Calculated properties

cubic Ta6PdPt (Pm-3, cubic) was studied in vdW-DF-cx, where its formation energy equals -0.3 eV/atom. orthorhombic La4PdPtN4 (Cmmm, orthorhombic) was studied in r²SCAN, where its formation energy equals -1.5 eV/atom. monoclinic Sr2ZnPBi (P2_1/m, monoclinic) was studied in SevenNet-0+D3(BJ) (machine-learned potential), where its formation energy equals -0.8 eV/atom. Within PBEsol, PtNi6 (R-3) is found to have a formation energy of 0.0 eV/atom.